low-density a-InGaZnO₄ model with ρ = 5.24 g·cm⁻³, Zn atom (bonded to 4 O; 3.98 Å from the defect) at an O vacancy holding one H (charge +1; as H on metal; the missing O was bonded to 1 In, 1 Ga and 1 Zn; nearest metals Zn at 1.8 Å, In at 2.0 Å, Ga at 2.8 Å, Zn at 3.0 Å and Zn at 3.3 Å)
functional: LAK on r2SCAN geometries
remark: such values missed their lab check; a learned potential made the glass; the structure isn't a minimum in HSE06
⁶⁷Zn quadrupole coupling C_Q (eQV_zz/h): -14.0 MHz

CH₃CHNCH₃ on Al/Rh-terminated RhAl(110)
functional: r2SCAN+rVV10//rev-vdW-DF2
remark: the same calculation in rev-vdW-DF2 missed its lab check on binding energies
ΔG_ads (harmonic approximation, 200 °C, 10 Pa): 0.12 eV
ΔG_ads (harmonic approximation, 300 °C, 10 Pa): 0.41 eV
ΔG_ads (harmonic approximation, 400 °C, 10 Pa): 0.69 eV